DFT results

- ClMgSbSr (space group P6_3mc, No. 186): r2SCAN+rVV10 bulk modulus 36 GPa